Computed values

TaSi5C3Ge3 [P3m1] / WC (remark: doubtful: it includes the strain energy of another functional's geometry) / E_form: 0.32 eV atom⁻¹
CdSiAsI [P3m1] / rev-vdW-DF2 / E_form: 0.23 eV atom⁻¹
rhombohedral scandium aluminate (ScAlO3) [R32, rhombohedral] / AM05 (remark: doubtful: it includes the strain energy of another functional's geometry) / E_form: -3.36 eV atom⁻¹
orthorhombic K2TaNbO6 [Pmm2, orthorhombic] / DFT (LDA) (remark: doubtful: it includes the strain energy of another functional's geometry) / E_form: -2.98 eV atom⁻¹
orthorhombic InGaSTe [Fmmm, orthorhombic] / DFT-r2SCAN / E_form: -0.32 eV atom⁻¹
tetragonal OsCu3 [P4/mmm, tetragonal] / PET-OMat-S (machine-learned potential) / E_form: 0.26 eV atom⁻¹
trigonal InNb2AsS4 [P-3m1, trigonal] / DFT-PBE / E_form: -0.80 eV atom⁻¹
Sn5ZnP2BiAs [Amm2] / PET-MAD-S 1.6 (machine-learned potential) / E_form: 0.22 eV atom⁻¹
SnSiO4 [P-3m1] / DFT (LDA) / E_form: -2.13 eV atom⁻¹
Hg2SSe [R3m] / DFT (LDA) / E_form: -0.27 eV atom⁻¹
orthorhombic TiVO4 [Pmn2_1, orthorhombic] / revTPSS (remark: doubtful: it includes the strain energy of another functional's geometry) / E_form: -2.63 eV atom⁻¹
trigonal Ce2YScO6 [P3m1, trigonal] / SevenNet-0 (machine-learned potential) / E_form: -3.37 eV atom⁻¹
InAuSb2 [R3m] / RPBE (remark: doubtful: it includes the strain energy of another functional's geometry) / E_form: 0.06 eV atom⁻¹
Li2IrS3 [C2/m] / DFT-PBE (remark: doubtful: it relaxed to a cell whose proportions differ from the given one's by over 8%) / E_form: -0.39 eV atom⁻¹
cubic Sc3TiN4 [Pm-3m, cubic] / DFT-r2SCAN / E_form: -2.11 eV atom⁻¹
monoclinic TaPt2S6 [C2/m, monoclinic] / r2SCAN+D3(BJ) / E_form: -0.67 eV atom⁻¹